Calculated properties

Formula & Symmetry & Method & Monolayer electron affinity [eV] & Monolayer thickness excluding van der Waals radii [Å] & Bulk interlayer spacing [Å] & Shortest distance between atoms in adjacent layers [Å] \\
\hline
monoclinic Mo1 O5 Te1 & P21/c, #14 & r2SCAN+rVV10 & 4.77 & 5.66 & 6.85 & 2.93 \\